formula; symmetry; functional; remark; energy of mixing from Hf3ZrO8 and Ti3ZrO8 in the P-42m structure [meV/atom]
HfTi2ZrO8 (hafnium titanium zirconium oxide); P422, No. 89; MS2; doubtful: the cell and its end members may not have kept one structure; -33.72